Within SevenNet-0 (machine-learned potential), Pt14VNb [No. 44] is found to have a shear modulus (Hill average) of 45.85 GPa, a Young's modulus (Hill average) of 129.6 GPa, a Poisson's ratio (Hill average) of 0.414, a longitudinal speed of sound in a polycrystal of 4.050 km/s, a transverse speed of sound in a polycrystal of 1.553 km/s and an elastic Debye temperature of 209.4 K.

A15 PtMo3 [No. 223] was studied in WC (remark: doubtful), where its density of states within about 0.2 eV of the Fermi level equals 0.927 states/eV per atom.

BaMgAsF [P4/nmm] was studied in HSEsol, where its computed band gap equals 2.17 eV.

Within GGA-PBEsol, TiMnF6 [No. 2] (-2% (010) biaxial strain) is found to have a net moment of 0.00 μB per atom.